Simulation summary

PBEsol run on PdNiGe2 (space group Pmn21), -3.6% biaxial strain in the (001) plane, other dimensions held finished: density of states within about 0.2 eV of the Fermi level = 0.297 states/eV per atom, energy relative to the unstrained cell = 45.32 meV/atom, mean in-plane stress, positive in tension = -14.96 GPa
WC run on fcc Ir finished: density of states within about 0.2 eV of the Fermi level = 0.917 states/eV per atom, mean Fermi velocity = 7.899 10⁵ m/s
LDA run on InBNAs (space group P3m1), on the lattice of InBNP finished: density of states within about 0.2 eV of the Fermi level = 0.380 states/eV per atom
vdW-DF2 run on tetragonal KScNb2O6 (space group P4/mmm, tetragonal) finished: density of states within about 0.2 eV of the Fermi level = 0.536 states/eV per atom
r2SCAN+rVV10 run on trigonal SnTi2CGe2 (space group P3m1, trigonal) finished: density of states within about 0.2 eV of the Fermi level = 0.516 states/eV per atom
r2SCAN run on orthorhombic HfTiGe2 (space group Amm2, orthorhombic) finished: density of states within about 0.2 eV of the Fermi level = 0.373 states/eV per atom, mean Fermi velocity = 4.519 10⁵ m/s
PBEsol run on Pt6GeSi2 (space group P31m), at 8 GPa finished: density of states within about 0.2 eV of the Fermi level = 0.177 states/eV per atom
WC run on RbLaSn2S6 (space group P4/mmm) finished: density of states within about 0.2 eV of the Fermi level = 0.194 states/eV per atom